Simulation summary

formula  system  theory  result
polar orthorhombic (Pca21) HfO$_2$ with Ti on 6.25% of the cation sites  (001) film, +2% biaxial strain, one Hf$_{30}$Ti$_2$O$_{64}$ SQS  r2SCAN+rVV10  Bader charge of Hf (average) 2.73 e
polar orthorhombic Hf$_{0.5}$Zr$_{0.5}$O$_2$ (Pca2₁) with N on 3.12% of anion sites, charge-compensated by vacancies on 1.56% of O sites  (001) film, -2% biaxial strain, one Hf$_{16}$Zr$_{16}$O$_{61}$N$_2$ SQS  r2SCAN+rVV10  Bader charge of Hf (average) 2.71 e; Bader charge of Zr (average) 2.67 e; Bader charge of O (average) -1.35 e; Bader charge of N (average) -1.70 e